Computed values

Rb2KAuO (P4/mmm)
functional: MACE-MPA-0 (machine-learned potential)
remark: doubtful: the cell and its end members may not have kept one structure
enthalpy of mixing ΔH_mix from the Pm3̄m end members K₃AuO and Rb₃AuO: 2.865 meV per atom